DFT results

Task: estimate the DFT (r2SCAN) result for LaNiP (P63/mmc, hexagonal).
Answer: DOS near EF (about ±0.4 eV) 0.519 states/eV per atom

Q: What does DFT (PBEsol) give for a Ba5Ca(101) slab (P4/mmm, tetragonal) (13.7 Å thick)?
A: The work function φ is 2.4 eV.

Q: What does DFT (r2SCAN) give for a neutral Rh-on-Mg antisite (Rh_Mg) in MgRh4Zn3 (R-3m, rhombohedral) (32 atoms per supercell)?
A: The DOS near EF (about ±0.4 eV) is 0.743 states/eV per atom.

Task: estimate the DFT (r2SCAN) result for Al-site In (In_Al) in MnAlSi (P4/nmm, tetragonal) (1 of 8 replaced).
Answer: cell length a 3.808 Å, cell parameter along the c axis 5.888 Å, average bond length at the dopant site (9 nearest neighbors) 2.730 Å and volume change per atom 2.151 %

Q: What does DFT (r2SCAN) give for a Ta4Nb5(100) slab (I4/mmm, tetragonal) (14.7 Å thick)?
A: The surface energy is 2.6 J m-2.

Task: estimate the DFT (PBEsol) result for a Pt2AuAg8(001) slab (C2/m, monoclinic) (6.1 Å thick).
Answer: work function φ 4.7 eV

Q: What does DFT (r2SCAN) give for a Fe2Co(10-10) slab (P-3m1, trigonal) (13.7 Å thick)?
A: The surface energy is 2.9 J m-2.

Q: What does hybrid DFT (HSE06) give for a Pb6STe5(10-10) slab (P-3m1, trigonal) (3.9 Å thick)?
A: The calculated VBM–CBM gap is 0.8 eV.